Sn2Si9C (space group P3m1), neutral Si interstitial, 36-atom cell by DFT-PBEsol -> density of states N(E) averaged over approximately E_F ± 0.4 eV 0.130 states/eV per atom